{"formula": "InSbSe", "sg": "Cm", "xc": "SCAN0", "theoretical direct band gap [eV]": 2.660}